- monoclinic zirconium oxide in P2₁/c, No. 14, Cu atom occupying a Zr lattice site: r2SCAN (remark: this charge state isn't settled) Bader charge of the Cu atom in charge state +3 1.33 e